Simulation summary

RuSi2 (Fm-3m) | DFT (PBEsol) | D(E) averaged from about 0.4 eV below to about 0.4 eV above E_F: 0.633 states/eV per atom
Ga3AlN2P2 (No. 156), neutral P vacancy defect (next to 3 Al and 1 Ga), 32-atom supercell at +2.4% (0001) epitaxial strain | DFT (PBEsol) | D(E) averaged from about 0.4 eV below to about 0.4 eV above E_F: 0.097 states/eV per atom
β-Sn (I41/amd) | DFT (PBE) | D(E) averaged from about 0.4 eV below to about 0.4 eV above E_F: 0.505 states/eV per atom
In2AgLi2 (No. 160) | revTPSS | D(E) averaged from about 0.4 eV below to about 0.4 eV above E_F: 0.217 states/eV per atom
MoWGeSi3 (No. 8) | DFT-LDA | D(E) averaged from about 0.4 eV below to about 0.4 eV above E_F: 0.157 states/eV per atom
PdRuSi4 (No. 166), neutral Ru vacancy defect, periodic cell with 24 atoms | DFT (PBE) | D(E) averaged from about 0.4 eV below to about 0.4 eV above E_F: 0.337 states/eV per atom
NiCa2H4 (No. 65), Pb dopant on a Ca site, 1 of 8 replaced | r2SCAN meta-GGA | D(E) averaged from about 0.4 eV below to about 0.4 eV above E_F: 0.273 states/eV per atom
GeSiCSn (R3m), Bi substituting for Sn, 1 in 7 | DFT (PBEsol) (remark: doubtful) | D(E) averaged from about 0.4 eV below to about 0.4 eV above E_F: 0.140 states/eV per atom
epsilon-HfH2 (I4/mmm), neutral H vacancy, 24-atom cell | DFT (PBE) | D(E) averaged from about 0.4 eV below to about 0.4 eV above E_F: 0.215 states/eV per atom
WMoN2 (P3m1), neutral Mo vacancy (site 1 of 2), 32-atom cell | DFT (PBEsol) | D(E) averaged from about 0.4 eV below to about 0.4 eV above E_F: 0.369 states/eV per atom
Mo3TaS8 (No. 187), P dopant on a S site (site 4 of 4), 1 of 24 replaced | DFT (PBE) | D(E) averaged from about 0.4 eV below to about 0.4 eV above E_F: 0.248 states/eV per atom
Hf2CSn MAX phase (No. 194), B dopant on a C site, 1 of 8 replaced | DFT-LDA (remark: doubtful) | D(E) averaged from about 0.4 eV below to about 0.4 eV above E_F: 0.312 states/eV per atom
SnHfS2Se2, Cl dopant on a S site in a sheet, Cl doping level: 12.5% | DFT (PBEsol) | D(E) averaged from about 0.4 eV below to about 0.4 eV above E_F: 0.104 states/eV per atom
PtSnTe4 (No. 10), Ga dopant on a Sn site, 1 of 4 replaced | PBE+D3(BJ) | D(E) averaged from about 0.4 eV below to about 0.4 eV above E_F: 0.378 states/eV per atom
TiB (Pnma), neutral H interstitial, 32-atom cell | DFT (PBEsol) | D(E) averaged from about 0.4 eV below to about 0.4 eV above E_F: 0.494 states/eV per atom
MoTiS2Se2 (No. 187), Cl dopant on a S site, 1 of 8 replaced | GFN1-xTB (tight binding) (remark: doubtful: it relaxed to a cell whose proportions differ from the given one's by over 8%) | D(E) averaged from about 0.4 eV below to about 0.4 eV above E_F: 0.644 states/eV per atom